Calculated properties

complex of one oxygen vacancy and 2 hydrogen atoms near the a-La2O3/a-SiO2 interface, 1.8 Å from interface 1 on the amorphous La2O3 side / HISS (remark: one site in one model; a metastable level in HSE06; includes a wider rearrangement of the stack; the same calculation in HSE06 missed its lab check) / (+2/+1) charge transition level above the a-La2O3 VBM 4.50 eV / (+1/0) charge transition level above the a-La2O3 VBM 3.22 eV
interstitial H atom in the vicinity of the a-La2O3/a-HfO2 interface, amorphous La2O3 layer, 6.3 Å away from interface 2, bonded to 1 oxygen when the charge is +1 and to 4 lanthanum when it is -1 / HSE06 (remark: one site in one model; its depth differs with its charge; this method missed its lab check) / (+1/-1) charge transition level above the a-La2O3 VBM 3.14 eV / conduction band minimum of amorphous La2O3 minus the (+1/-1) charge transition level 1.58 eV / (+1/-1) charge transition level above the a-HfO2 VBM 3.85 eV / conduction band minimum of amorphous HfO2 minus the (+1/-1) charge transition level 1.71 eV